La<sub>2</sub>Y<sub>2</sub>PtCu<sub>3</sub> intermetallic [Pmm2] (ordering with Pmm2 symmetry, 50% of pairs unlike) was studied in MACE-MPA-0 (machine-learned potential), where its energy measured from that of the Pmm2 ordering with an unlike-pair fraction of 75% equals 3.282 meV per atom.